According to PBEsol, Ba3Al2In4 (C2/m) (at 6 GPa) has a mean atomic volume of 27.2 Å³/atom.

According to r2SCAN+D3(BJ), Ti10B5CSi4 (Pm, #6) has a density of electronic states g(E) within roughly 0.4 eV on either side of the Fermi level of 0.436 states/eV per atom.

According to MACE-MPA-0 (machine-learned potential), CaSbO3 (C2/m) has a formation energy per atom of -2.17 eV atom⁻¹.

According to PBEsol, Cs2KYBr6 (Fm-3m, #225) (+2.4% equibiaxial strain in (001)) has a mean atomic volume of 41.1 Å³/atom.

According to DD-r2SCANH, ZnPb3O4 (Amm2) has a computed minimum direct band gap of 1.676 eV and a median energy of optical transitions of 6.097 eV.

At the rVV10 level, XeF3 (P2_1/c, #14) shows a formation energy per atom of -0.73 eV atom⁻¹.

According to r2SCAN+D3(BJ)-ATM, Ga4Se3S (Cm) (Cm order with 44% unlike pairs) has a formation energy per atom of -0.72 eV atom⁻¹.

According to MACE-MPA-0 (machine-learned potential), PdHgCu3 (C2/c, #15) has a mean atomic volume of 14.5 Å³/atom.